Y2AuAl6Ge4 (space group R-3m); r2SCAN; cell volume per atom 20.1 Å^3/atom
β-DyAl3; r2SCAN; Al–Al nearest-neighbor distance 2.71 angstrom; minimum dysprosium–aluminum bond distance d_min 2.96 angstrom
Ba2Pd5Sb (space group I4mm, tetragonal); r2SCAN; cell volume per atom 24.9 Å^3/atom
LaNb2O6 (space group C2/m, monoclinic); r2SCAN; minimum niobium–oxygen bond distance d_min 1.88 angstrom; minimum lanthanum–oxygen bond distance d_min 2.38 angstrom
TaVMoIr (space group F-43m, cubic); r2SCAN; shear modulus 112 GPa; Young's modulus 294 GPa; Poisson's ratio 0.31; calculated density 14.2 g/cc; bulk modulus 255 GPa; universal anisotropy index A^U 0.04
K2SrCeSe4 (space group P2/m, monoclinic); r²SCAN+rVV10; effective mass of electrons along the crystallographic b axis 9.4 m₀
Y8RuAg2 (space group C2/m, monoclinic); r2SCAN; magnetic moment 0.04 μB/atom
HfVTe4 (space group P2/m); r²SCAN+rVV10; occupation n_5d per Hf atom 2.9; occupation n_3d per V atom 3.8; vanadium 3d band centre (filled states only, Fermi level at zero) -1.60 eV; occupation n_5s per Te atom 1.8; tellurium 5s band centre (filled states only, Fermi level at zero) -10.92 eV; occupation n_5p per Te atom 4.3